First-principles data

V_Ge near the GeO2/Ge(001) interface, 2.1 Å into the Ge from interface 1, Ge coordination 4 by r2SCAN meta-GGA (remark: one site in one model; the defect moves or rebonds away from this site; includes a wider rearrangement of the stack; not converged with the cell's size; the same calculation in HSE06 missed its lab check) → energy of the 0/-1 charge transition level above the valence-band maximum of germanium 0.01 eV, energy of the -1/-2 charge transition level above the valence-band maximum of germanium 0.21 eV
V_Ge near the HfO2/Ge(001) interface, interface 1: upper (001) face of Ge next to HfO2, distance into Ge: 1.8 Å, site coordination: 4 Ge by TASK (remark: one site in one model; a metastable level in HSE06; includes a wider rearrangement of the stack; not converged with the cell's size; the same calculation in HSE06 missed its lab check) → energy of the 0/-1 charge transition level above the valence-band maximum of germanium 0.02 eV, energy of the -1/-2 charge transition level above the valence-band maximum of germanium 0.31 eV
a Ge vacancy near the interface of Al2O3 on Ge(001), 4.7 Å into the Ge from interface 1, the upper (001) face of Ge against Al2O3, at a site bonded to 4 Ge by HSE06 hybrid DFT (remark: one site in one model; one charge is only metastable; includes a wider rearrangement of the stack; not converged with the cell's size; this method missed its lab check) → energy of the -3/-4 charge transition level above the valence-band maximum of germanium 0.87 eV, EC − Et (-3/-4, Ge) -0.21 eV, Fermi level above the amorphous Al2O3 VBM at which charge states -3 and -4 have equal formation energy 3.15 eV, trap depth below the conduction band of amorphous Al2O3, -3/-4 transition 2.28 eV